First-principles data

Calculations on a two-dimensional crystal of Cl2InTe2Y (biaxially strained in plane by +2.4%) with HSE06 yield a theoretical smallest direct gap of 2.734 eV.

With PBE, we obtain for BaSi6N8 in Imm2 (+0.5% biaxial strain in the (100) plane) a theoretical smallest direct gap of 3.603 eV.